GGA-PBEsol predicts that α-trimagnesium diantimonide has a cell parameter a of 4.556 Å and a unit-cell parameter c of 7.182 Å. As measured, it has a = 4.582, c = 7.244 Å (hexagonal). r²SCAN gives Se_As in palladium diarsenide (space group Pa3̄, cubic) (1 in 16) a cell parameter a of 6.040 Å, an average distance from the dopant site to its 4 nearest neighbors of 2.530 Å and a per-atom volume change ΔV/V_0 of 0.599 %. GGA-PBE gives lithium gallium disulfide (space group R3m, rhombohedral) a cell parameter a of 3.839 Å and a unit-cell parameter c of 19.52 Å. GGA-PBE predicts that a (100) slab of GeMo₂Si (about 10 Å thick) has a cell parameter a of 4.935 Å, a cell parameter along the b axis of 4.942 Å, a nearest-neighbor distance averaged over all atoms of 2.518 Å and a thickness d from the bottommost to the topmost atom of 8.604 Å. GGA-PBEsol gives Zn_Ga (site 2 of 5) in AlAs₂Ga₅P₄ (space group P3m1, trigonal) (20% Zn) a cell parameter a of 3.862 Å, a unit-cell parameter c of 19.36 Å, an average distance from the dopant site to its 4 nearest neighbors of 2.368 Å and a per-atom volume change ΔV/V_0 of -0.540 %. GGA-PBEsol gives Ga_Si in titanium orthosilicate (space group P321, trigonal) (1 in 6) a cell parameter a of 5.398 Å, a unit-cell parameter c of 9.293 Å, an average distance from the dopant site to its 4 nearest neighbors of 1.813 Å and a per-atom volume change ΔV/V_0 of 4.184 %. PBE+D3(BJ) gives I_Se (6-fold site) in rhombohedral antimony(III) selenide (1 in 21) a cell parameter a of 4.064 Å, a unit-cell parameter c of 28.13 Å, an average distance from the dopant site to its 6 nearest neighbors of 3.196 Å and a per-atom volume change ΔV/V_0 of 2.220 %. GGA-PBE gives NbTa (space group P4/nmm, tetragonal) a cell parameter a of 3.313 Å and a unit-cell parameter c of 13.26 Å. GGA-PBE gives Al₂GaP₃ (space group P1, triclinic) a cell parameter a of 3.888 Å, a cell parameter along the b axis of 6.389 Å and a unit-cell parameter c of 10.28 Å. GGA-PBEsol predicts that CNbV (space group P3m1, trigonal) has a cell parameter a of 2.999 Å, a unit-cell parameter c of 4.718 Å, a mass per unit volume of 7.044 g cm⁻³, a nearest-neighbor distance averaged over all atoms of 2.076 Å and a closest atom–atom distance of 2.031 Å. r²SCAN predicts that In substituting for Si in TiVSiGe (space group Pmm2) (25% In) has a cell parameter a of 2.902 Å, a cell parameter along the b axis of 8.304 Å, a unit-cell parameter c of 5.018 Å, an average distance from the dopant site to its 12 nearest neighbors of 2.827 Å and a per-atom volume change ΔV/V_0 of 4.175 %. GGA-PBE gives Ge substituting for Al (3-fold site) in Al2CS (space group R3m) (12.5% Ge) a cell parameter a of 3.434 Å, a unit-cell parameter c of 18.41 Å, an average distance from the dopant site to its 3 nearest neighbors of 2.003 Å and a per-atom volume change ΔV/V_0 of -0.271 %.